First-principles data

Within transition-state theory on r²SCAN+rVV10 with PBEsol's prefactor, a lone ruthenium adatom on a pseudomorphic Ni monolayer film on Cu(100) (remark: not checked against measurements; the adatom is metastable, as it's lower once it enters or rearranges the surface; the added element's arrangement is assumed; the prefactor is assumed, and may be tenfold off) is found to have a surface exchange rate per path for the adatom at 25 °C of 3.9 s⁻¹, a surface exchange rate per path for the adatom at 100 °C of 990 s⁻¹, a surface exchange rate per path for the adatom at 250 °C of 550000 s⁻¹ and a surface exchange rate per path for the adatom at 400 °C of 1.8e+07 s⁻¹.
Within transition-state theory on r²SCAN+rVV10 with PBEsol's prefactor, the Ru monomer on Ta(110) with a quarter of the first-layer atoms replaced by Ni (remark: not checked against measurements; the slab's magnetism may be an artefact; the added element's arrangement is assumed; the prefactor is assumed, and may be tenfold off) is found to have a surface exchange rate per path for the adatom at 25 °C of 3.8e+09 s⁻¹, a surface exchange rate per path for the adatom at 100 °C of 1.4e+10 s⁻¹ and a surface exchange rate per path for the adatom at 250 °C of 6.7e+10 s⁻¹.
Within transition-state theory on RPBE with PBEsol's prefactor, an isolated W adatom on Ru(10-10) (remark: the same calculation in r2SCAN+rVV10 missed its lab check on barriers; the program warned about an electronic state; the slab's magnetism may be an artefact; the prefactor is assumed, and may be tenfold off) is found to have a surface exchange rate per path for the adatom at 25 °C of 9.4e-13 s⁻¹, a surface exchange rate per path for the adatom at 100 °C of 7.9e-08 s⁻¹, a surface exchange rate per path for the adatom at 250 °C of 0.032 s⁻¹ and a surface exchange rate per path for the adatom at 400 °C of 42 s⁻¹.
Within transition-state theory on r²SCAN+rVV10, a single W atom adsorbed on a pseudomorphic Pt single layer on W(110) (remark: not checked against measurements; the added element's arrangement is assumed; the prefactor is assumed, and may be tenfold off) is found to have a surface exchange rate per path for the adatom at 25 °C of 280 s⁻¹, a surface exchange rate per path for the adatom at 100 °C of 30000 s⁻¹, a surface exchange rate per path for the adatom at 250 °C of 5.9e+06 s⁻¹ and a surface exchange rate per path for the adatom at 400 °C of 1.1e+08 s⁻¹.